Simulation summary

- phosphorus-doped oxide (PSG) with 1 P per 8 Si (Si32P4O74 cell), reaction P-O + HBr → P-Br + H-O of one molecule with one P-O bond, lowest identified by screening such bonds: rev-vdW-DF2 on r²SCAN+rVV10 geometries (remark: the same calculation in r2SCAN+rVV10 missed its lab check on reaction energies; the glass is a bond-switching model) ΔE_rxn (vs. free molecule + empty glass, negative = favourable) -0.16 eV
- Rh(acac)3(ad) → Rh(CH3C(O)CHC(CH2)O)(acac)2(ad) + H(ad) at the rhodium (100) surface, acac: acetylacetonate: optB88-vdW//rev-vdW-DF2 (remark: this method puts whole depositions too far uphill) reaction energy E_rxn, non-interacting separate adsorbates -1.81 eV
- reaction Al(EtCp)(CH3)* → Al(EtCp)* + CH3* on Al-terminated Ni2Al3(10-11): r²SCAN+rVV10//rev-vdW-DF2 (remark: this method puts whole depositions too far uphill; an adsorbate's ring lies on the surface, and has nearly left its metal) reaction energy E_rxn, non-interacting separate adsorbates -0.44 eV
- SnO2 in the amorphous state, reaction Sn-O + H2O → Sn-OH + H-O of one molecule with one Sn-O bond, average of 3 typical bonds: PBE0-D3(BJ) on r²SCAN+rVV10 geometries (remark: the same calculation in r2SCAN+rVV10 missed its lab check on reaction energies; a learned potential made the glass; the search is unsure in glasses with a metal; many such bonds gave no path; at some sites the attacked bond doesn't fully break; at some sites it includes a lasting rearrangement of the glass) ΔE_rxn (vs. free molecule + empty glass, negative = favourable) 0.70 eV
- otherwise H-covered Si(001)-2×1 with rebonded SB steps, reaction Br* + H* → HBr(g) (recombinative desorption) at two neighbouring rebonded atoms at a step's foot (Ge-Br and Ge-H), 4.73 nm² cell: r²SCAN+rVV10 (remark: not checked against measurements; a state with two lone dangling bonds may have a lower, spin-polarized form) energy change of reaction, final state = separated products 2.56 eV
- reaction Ni(cyclo[C(CHCH3)CHCHCHCH])* → Ni* + cyclo[C(CHCH3)CHCHCHCH]* on Ni-terminated δ-Ni2Si(100) (axes b < a < c) precovered with 15.3 Si per nm², simulation cell of 1.05 nm² in the surface plane: RPBE//rev-vdW-DF2 (remark: this method puts whole depositions too far uphill) reaction energy E_rxn, non-interacting separate adsorbates 0.05 eV
- hydroxylated anatase TiO2(001) with 4.7 terminal OH/nm², reaction O-Ti(NMe2)3* + OH → O-Ti(NMe2)2(OH)* + NMe2 (ligand's substitution by a radical; following O-H* + Ti(NMe2)4 → O-Ti(NMe2)3* + HNMe2; the grafted Ti is bonded to one O of the surface), 1.28 nm² slab cell: HSE06-D3(BJ)//r²SCAN+rVV10 (remark: not checked against measurements; the starting surface has a lower form) ΔE_rxn from the separated reactants to the separated products -1.56 eV
- SiH2I2* ⟶ SiH2I* + I* on a 5.9 nm⁻² I-precovered, Si-terminated Mo3Si(110) surface, simulation cell of 1.35 nm² in the surface plane: RPBE//rev-vdW-DF2 (remark: not checked against measurements) reaction energy E_rxn, non-interacting separate adsorbates 2.38 eV